Calculated properties

Crystal & System & Method & Remark & Result \\
\hline
hydroxylated α-Al2O3(0001), with 15.3 bridging OH per nm² & C atom (in C4FeO4; bonded to O and Fe; C-O 1.15 Å, C-Fe 1.75 Å; one of 2 alike) of the adsorbed product of the step Fe(CO)5 → Fe(CO)4* + CO, coverage 0.73 per nm² & r2SCAN on r2SCAN+rVV10 geometries & the product may have lower forms & Bader charge of C (ground state) 0.88 e \\
bare Rh(111) & C atom (bonded to 3 H and N) of intact adsorbed HNEtMe, coverage 1.01 per nm² & r2SCAN on r2SCAN+rVV10 geometries & - & Bader charge of C (ground state) 0.28 e; Bader charge of C (with the core hole, counting its charge) -0.81 e; adsorbate's gain of Bader electrons with the core hole (which overstates the charge transfer) 0.41 \\
low-cristobalite SiO2 (101) facet terminated by single silanols at 4.9/nm² & C atom (in C4H10AlO3; bonded to 2 H, O and C) of the adsorbed product of the step O-AlEt2* + O3 → O-AlEt(CH2CH2-OOOH)* (earlier: AlEt3 monomer binds at O-H and loses Et as C2H6), adsorbed at a surface density of 0.61 × 10¹⁴ per cm² & r2SCAN on r2SCAN+rVV10 geometries & the product may have lower forms & Bader charge of C (ground state) 0.44 e; Bader charge of C (with the core hole, counting its charge) -0.61 e; adsorbate's gain of Bader electrons with the core hole (which overstates the charge transfer) 0.08 \\
hydroxylated hexagonal La2O3(0001) (10.0 OH/nm²) & C atom (in C6H16N2Zr; bonded to 3 H and N; one of 2 alike) of the adsorbed product of the step O-H* + O-Zr(NEtMe)3* → (O)2Zr(NEtMe)2* + HNEtMe (earlier: Zr(NEtMe)4 binds at O-H and loses NEtMe as HNEtMe), adsorbed at a surface density of 0.83 × 10¹⁴ per cm² & r2SCAN on r2SCAN+rVV10 geometries & one of several forms of this termination; the surface is metastable, as it has a lower form; the product may have lower forms & Bader charge of C (ground state) 0.38 e; range of the initial-state C 1s shifts over the like atoms (highest less lowest) 0.19 eV \\